tetragonal W₂AuAl (space group I4/mmm) by r2SCAN+SOC → DOS within ~0.2 eV of E_F 0.522 states/eV per atom
tetragonal Ir₃Co₄Ni (space group P4mm) by optPBE-vdW → DOS within ~0.2 eV of E_F 1.408 states/eV per atom, spin polarization around the Fermi energy -18.25 %, maximum local spin moment 1.700 μB
orthorhombic Ba₂Ca₂ZnCu (space group Amm2) by LDA → DOS within ~0.2 eV of E_F 1.019 states/eV per atom
tetragonal V₃Rh₂Pt (space group P4/mmm) by GGA-PBEsol → DOS within ~0.2 eV of E_F 1.018 states/eV per atom, G_VRH 123.7 GPa, Hill Young's modulus E_H 320.6 GPa, elastic tensor component C11 499.9 GPa, elastic tensor component C12 108.3 GPa, elastic tensor component C13 179.1 GPa
cubic V₆CrGe (space group Pm3̄) by r2SCAN-L → DOS within ~0.2 eV of E_F 0.847 states/eV per atom
MgIn2 (space group I4/mmm) by vdW-DF-cx → DOS within ~0.2 eV of E_F 0.442 states/eV per atom, average Fermi velocity 11.11 10⁵ m/s
tetragonal Nb₃Al (space group P4/mmm), under +4.5% shear between [110] and [001] by AM05 → DOS within ~0.2 eV of E_F 0.671 states/eV per atom
orthorhombic Ru₂CoAgAl₆ (space group Amm2) by LDA → DOS within ~0.2 eV of E_F 0.362 states/eV per atom
trigonal RuPt₆Ag₃ (space group P3m1) by vdW-DF-cx → DOS within ~0.2 eV of E_F 0.998 states/eV per atom
Fe7Ge (space group Fm-3m) by r²SCAN → DOS within ~0.2 eV of E_F 0.646 states/eV per atom, spin polarization around the Fermi energy -43.84 %, maximum local spin moment 2.899 μB
tetragonal Fe₅Pt₄Ni (space group P4/mmm), +1.5% axial strain in the [001] direction by r²SCAN → DOS within ~0.2 eV of E_F 0.643 states/eV per atom, spin polarization around the Fermi energy -56.58 %, maximum local spin moment 3.264 μB, applied uniaxial stress (σ > 0 for tension) 3.172 GPa
tetragonal PdNiSn₄ (space group P4/mmm), +1.5% axial strain in the [001] direction by r²SCAN → DOS within ~0.2 eV of E_F 0.388 states/eV per atom, total energy per atom referenced to zero strain 1.424 meV/atom, applied uniaxial stress (σ > 0 for tension) 1.498 GPa